First-principles data

## Hf(NMe2)4 adsorbed on Si0.5Ge0.5(100), with OH on each dimer's Si and H on its Ge, on alternate sides of the row, coverage 0.82 per nm², reacted: HfC8H25N4 (with H from the surface, on O)
RPBE-D3//r2SCAN+rVV10 results
remark: not checked against measurements; one random arrangement of the alloy; other products may be lower
reactive adsorption energy from the gas (negative if exothermic): -2.29 eV

## single gas-phase pair of neutral F and Zr atoms, lowest-energy spin-unrestricted solution found
scalar-relativistic Hartree-Fock results
remark: unlike r2SCAN's
net number of unpaired spins (1.2 Å apart): 1
net number of unpaired spins (1.5 Å apart): 1
net number of unpaired spins (1.6 Å apart): 1

## cation-codoped polar orthorhombic ZrO<sub>2</sub> containing Lu (6.25% of cation sites) and Nb (6.25% of cation sites), fully relaxed (zero stress), one Zr<sub>28</sub>Lu<sub>2</sub>Nb<sub>2</sub>O<sub>64</sub> SQS realization, single ferroelectric domain, Voigt axes 1 ∥ long lattice vector and 3 ∥ P counted from fluorite
HSE results
remark: not checked against measurements
elastic constant C44: 87 GPa
elastic constant C55: 79 GPa
elastic constant C66: 117 GPa

## sphalerite (ZnS), H interstitial defect next to Na on the Zn site (H<sub>i</sub>–Na<sub>Zn</sub>), charge 0, C3v symmetry, local vibrational mode: the 2nd highest of 8, a bend or wag of H across its bond to S, 2-fold degenerate
r²SCAN results
harmonic wavenumber: 519 cm-1
harmonic wavenumber (64-site cell, one k-point): 503 cm-1

## 4H-SiC (P6<sub>3</sub>mc), Ni on the Si site (NiSi), 4H polytype, charge 0, spin 1, on the hexagonal site of Si, about Cs symmetry, nucleus: C with 3 Si at 1.86 Å and 1 Ni at 1.97 Å, 1.97 Å from the atom with the most spin
r2SCAN on HSE06 geometries results
net spin on the atom (in its Voronoi cell): 0.234 electrons

## cleavage by HF<sub>2</sub>⁻ in water of the Si–N bond of a corner SiH-NH unit in the silicon nitride cage cluster Si<sub>4</sub>(NH)<sub>6</sub> with its remaining corners capped by H, 1 M etchant, 3 more waters treated explicitly, associative channel
LC-ωPBE-D3(BJ)/SMD//B3LYP-D4 results
remark: this method missed its lab check; ωB97M-V's Si-N barriers are far below those from measured etch rates
Gibbs energy barrier at 25 °C (largest rise from the reactants or any minimum reached first): 31.3 kJ/mol
log10 of the Eyring rate per bond in s⁻¹ (25 °C, 1 mol/L of etchant): 7.3

## W(110) (clean surface), Ru atom (in C5H5Ru; bonded to 5 C, and to 4 W of the surface) of the adsorbed product of the step RuCp2 → Ru(C5H5)* + C5H5*, adsorption density 0.88 nm⁻²
RPBE ΔSCF on r2SCAN+rVV10 geometries results
remark: its lab check passed, but had no case like this; its calibration, in a metal, may not carry over; the product may have lower forms; less sure for a transition metal in a compound
core-level Ru 3d5/2 binding energy (from the Fermi level, calibrated to one measured line): 279.60 eV

## ferroelectric orthorhombic HfO<sub>2</sub>, vacant Hf site (VHf), charge -1, spin 1/2, about C1 symmetry, nucleus: Hf with 7 O at 2.06 to 2.39 Å, 3.23 Å from the atom with the most spin
r2SCAN on HSE06 geometries results
remark: the state is in doubt; the electron may be partly the host's own
net spin on the atom (in its Voronoi cell): -0.003 electrons

## amorphous In-Ga oxide (In:Ga = 3:1), O atom (bonded to 4 In; 2.63 Å from the defect) at an O vacancy (charge +2; the missing O was bonded to 2 In and 2 Ga; nearest metals In at 2.2 Å, Ga at 2.4 Å, In at 2.5 Å, Ga at 2.6 Å and Ga at 3.4 Å)
r²SCAN results
remark: such values missed their lab check; a learned potential made the glass; includes a lasting rearrangement of the glass
quadrupole coupling C_Q of ¹⁷O: -1.47 MHz
field-gradient asymmetry η: 0.69

## Si, N interstitial defect next to C at a substitutional site (N<sub>i</sub>–C<sub>Si</sub>), charge 0, spin 1/2, about C1 symmetry, nucleus: Si with 4 Si at 2.36 to 2.45 Å, 3.37 Å from the atom with the most spin
DD-PBE0 on HSE06 geometries results
net spin on the atom (in its Voronoi cell): 0.042 electrons

## one aluminum adatom on free-standing graphene bearing a Stone-Wales defect
r2SCAN+rVV10 results
remark: not checked against measurements
barrier to pass through the sheet from where it lands: 4.12 eV

## cubic BP, Li interstitial defect (Li<sub>i</sub>), best-case growth conditions for incorporation, μ_Li = -0.83 eV with the elemental standard state as zero
r2SCAN with HSE06 band edges + a hydrogenic model with r2SCAN's band mass results
remark: a lower state may be missing; not checked against measurements
formation energy with Fermi level at valence band top (charge 0): 2.93 eV

## bare (100) face of TiN, reaction C6H6 → C6H5* + H* (by C-H scission, on the surface's metal atoms), 1.16 nm² surface unit cell, gas-phase pressure of 10 Pa
transition-state theory on r2SCAN+rVV10 results
remark: this method missed its lab check on sticking probabilities; its electronic state is in doubt
Arrhenius activation energy of the reaction from the adsorbed state (250 °C): 1.71 eV
log10 of the prefactor of the reaction from the adsorbed state in s⁻¹ (250 °C): 13.0
log10 of the rate constant of the reaction from the adsorbed state in s⁻¹ (250 °C): -3.4
log10 of the reverse rate constant in s⁻¹ (250 °C): 5.8
log10 of the reaction probability per collision (250 °C): -12.1

## bare (111) face of Pt, one impact of a neutral 6.8 eV Xe atom, incident at 30° from the normal, on a line that passes 0.41 Å from Pt at the top and 0.81 Å from Pt 2.3 Å below the top, slab at 0 K, depths below the host's highest atom, negative above it
r2SCAN molecular dynamics results
remark: one trajectory, not a mean
distance from the projectile to its nearest atom (at 1.3 fs): 4.46 Å
distance from the projectile to its nearest atom (at 24 fs): 3.92 Å
distance from the projectile to its nearest atom (at 44.4 fs): 3.49 Å
distance from the projectile to its nearest atom (at 65 fs): 2.88 Å
distance from the projectile to its nearest atom (at 86.5 fs): 2.26 Å
distance from the projectile to its nearest atom (at 101.9 fs): 2.06 Å

## CCHCHCO* → CCHCHC* + O* on Rh(111)
optB88-vdW//rev-vdW-DF2 results
remark: the same calculation in rev-vdW-DF2 missed its lab check
activation barrier from the adsorbed reactant: 1.67 eV

## gaseous Rh(C2H4)⁺, triplet, cation of: (ethylene)rhodium
ωB97M-V//ωB97X-D3(BJ) results
remark: the singlet is spin-contaminated, so the true gap is probably about twice this
electronic energy of the singlet relative to the triplet: 0.30 eV

## Ta (Im-3m), freestanding 1.17 nm thick membrane with (110) surface orientation, made, 5 monolayers, 300 K, transport along [001]
RPBE on rescaled r2SCAN geometries results
remark: not checked against measurements
ballistic conductance per width (Fermi level shifted by -0.2 eV): 26.5 G₀/nm
ballistic conductance per width (Fermi level shifted by -0.1 eV): 25.1 G₀/nm
ballistic conductance per width (Fermi level shifted by +0.1 eV): 22.8 G₀/nm
ballistic conductance per width (Fermi level shifted by +0.2 eV): 22.1 G₀/nm

## OH* → H* + O* on Al/Co-terminated CoAl(110)
rev-vdW-DF2 results
remark: not checked against measurements
reaction energy (each species adsorbed separately): -0.64 eV

## Ta(N(CH<sub>3</sub>)<sub>2</sub>)3* dissociation to Ta(N(CH<sub>3</sub>)<sub>2</sub>)2* + N(CH<sub>3</sub>)<sub>2</sub>* on the Al termination of Al<sub>3</sub>Ta(110)
r2SCAN+rVV10//rev-vdW-DF2 results
remark: the same calculation in rev-vdW-DF2 missed its lab check
activation barrier from the adsorbed reactant: 1.11 eV

## the gas-phase reaction WBr6 + H2 → WHBr5 + HBr
PBE0-D3(BJ) results
remark: not checked against measurements
reaction enthalpy at 298 K: 53.4 kJ/mol
reaction entropy at 298 K and 1 bar: 67 J/(mol K)

## an O vacancy near the interface of Al2O3 on As-terminated In0.5Ga0.5As(001), 1.0 Å into the amorphous Al2O3 from interface 1, the upper As-terminated (001) face of In0.5Ga0.5As against Al2O3, at a site bonded to 3 Al, Fermi level at the VBM of In0.5Ga0.5As, against O2 molecules
r²SCAN results
remark: one site in one model; includes a wider rearrangement of the stack; not converged with the cell's size; not checked against measurements
formation energy (charge 0): 4.99 eV

## a 3-layer stack of BN in Ab Bc Cb stacking, sites lettered from the bottom, anions in capitals
HSE06 on r2SCAN+rVV10 geometries results
remark: not checked against measurements
mean electrostatic potential at layer 2's atoms minus layer 1's (from the bottom): 130.2 mV
mean electrostatic potential at layer 3's atoms minus layer 2's (from the bottom): -17.4 mV

## gaseous Zr(GeH3)Cl3⁻, doublet, anion of: trichloro(germyl)zirconium
ωB97X-D3(BJ) results
Zr-Ge distance: 2.732 Å
shortest Zr-Cl distance (center to ligand): 2.409 Å
longest Zr-Cl distance (center to ligand): 2.425 Å
smallest Cl-Zr-Cl angle: 107 degrees
largest Cl-Zr-Cl angle: 129 degrees
smallest Cl-Zr-Ge angle: 98 degrees

## Ru(Me-amd)2(CO)2 adsorbed on Al-terminated RuAl(100), Me-amd: N,N'-dimethylacetamidinate
r2SCAN+rVV10//rev-vdW-DF2 results
remark: the same calculation in rev-vdW-DF2 missed its lab check on binding energies
harmonic free energy of adsorption at 10 Pa (200 °C): -0.47 eV
harmonic free energy of adsorption at 10 Pa (300 °C): -0.09 eV
harmonic free energy of adsorption at 10 Pa (400 °C): 0.28 eV